Calculated properties

Crystal	System	Method	Remark	Quadrupole coupling C_Q of ¹⁷O [MHz]
amorphous InGaZnO4	O atom (bonded to 2 In and 1 Ga; 3.93 Å from the defect) at interstitial H (charge -1; as a hydroxyl; nearest metals Ga at 2.4 Å, In at 2.6 Å, Ga at 2.7 Å, Zn at 2.8 Å and In at 3.3 Å)	HSE06 on r²SCAN geometries	such values missed their lab check; a learned potential made the glass; it may ionize in a larger cell; metals trap two of the electrons, and in HSE06 such forms are almost never as stable as charge +1	4.83